Crystal	Space group	Method	ρ [g/cm3]	Average nearest-neighbour interatomic distance [Å]	Average bond length from Zn to its 8 closest atoms [Å]	Average bond length from Ag to its 8 closest atoms [Å]
Y6Cu2ZnAg3	I4mm	r2SCAN	6.424	3.057	3.102	3.122